Simulation summary

HfN₃VZr (0 1 0) in Imm2, d_slab = 4.4 Å by PBEsol+DMFT → maximum PM-phase persistent d-shell moment 2.068 Bohr magnetons, max. d-shell μ_inst 2.505 Bohr magnetons
Co₄TaW (101̄0) in P3̄m1, d_slab = 4.0 Å by PBEsol+DMFT → maximum PM-phase persistent d-shell moment 0.481 Bohr magnetons, max. d-shell μ_inst 1.537 Bohr magnetons, ratio of the quasiparticle effective mass to the band mass 1.555
NiAl6 in R-3 by PBEsol+DMFT → maximum PM-phase persistent d-shell moment 0.044 Bohr magnetons, max. d-shell μ_inst 0.994 Bohr magnetons, ratio of the quasiparticle effective mass to the band mass 1.076
CaF2-type platinum dialuminide, Ti dopant on a Pt site, substituted fraction x = 1/8 by PBEsol+DMFT → maximum PM-phase persistent d-shell moment 0.443 Bohr magnetons, max. d-shell μ_inst 1.646 Bohr magnetons
CoFeNi₅Pt in P4/mmm, neutral Fe vacancy, 32-atom host supercell by PBEsol+DMFT → maximum PM-phase persistent d-shell moment 2.514 Bohr magnetons, max. d-shell μ_inst 2.748 Bohr magnetons
PrRh₂Si₂ in I4/mmm by PBEsol+DMFT → maximum PM-phase persistent d-shell moment 0.047 Bohr magnetons, max. d-shell μ_inst 1.187 Bohr magnetons, ratio of the quasiparticle effective mass to the band mass 1.044
CuInCrS4 in Imma, neutral Cu-on-Cr antisite, 28-atom cell by PBEsol+DMFT → maximum PM-phase persistent d-shell moment 2.967 Bohr magnetons, max. d-shell μ_inst 3.228 Bohr magnetons
GePd₂SiTi in I4mm by PBEsol+DMFT → maximum PM-phase persistent d-shell moment 0.300 Bohr magnetons, max. d-shell μ_inst 1.684 Bohr magnetons, ratio of the quasiparticle effective mass to the band mass 1.231
C₃CrTaZr in Imm2, Cl dopant on a C site (site 3 of 3), substituted fraction x = 1/15 by PBEsol+DMFT → maximum PM-phase persistent d-shell moment 1.954 Bohr magnetons, max. d-shell μ_inst 2.569 Bohr magnetons
CoMo₂Ni in P4/mmm, neutral Co vacancy, 32-atom host supercell by PBEsol+DMFT → maximum PM-phase persistent d-shell moment 0.421 Bohr magnetons, max. d-shell μ_inst 1.769 Bohr magnetons
CoPt₄Zn in P4/mmm by PBEsol+DMFT → maximum PM-phase persistent d-shell moment 1.353 Bohr magnetons, max. d-shell μ_inst 1.779 Bohr magnetons, ratio of the quasiparticle effective mass to the band mass 2.375
MoN₂WZr (0 1 0) in Cc, d_slab = 5.2 Å by PBEsol+DMFT → maximum PM-phase persistent d-shell moment 0.129 Bohr magnetons, max. d-shell μ_inst 1.745 Bohr magnetons
CaLaCo4P4 in P4/mmm, neutral Ca vacancy, 40-atom cell by PBEsol+DMFT → maximum PM-phase persistent d-shell moment 0.337 Bohr magnetons, max. d-shell μ_inst 1.404 Bohr magnetons
MgRh2Zn2 in P4/mbm by PBEsol+DMFT → maximum PM-phase persistent d-shell moment 0.026 Bohr magnetons, max. d-shell μ_inst 1.000 Bohr magnetons, ratio of the quasiparticle effective mass to the band mass 1.078
Co₂FeNi in R3m by PBEsol+DMFT → maximum PM-phase persistent d-shell moment 1.555 Bohr magnetons, max. d-shell μ_inst 2.280 Bohr magnetons
C₂Hf₃N₂Ti in P4/mmm, neutral C vacancy (next to 6 Hf), 32-atom host supercell by PBEsol+DMFT → maximum PM-phase persistent d-shell moment 0.134 Bohr magnetons, max. d-shell μ_inst 1.487 Bohr magnetons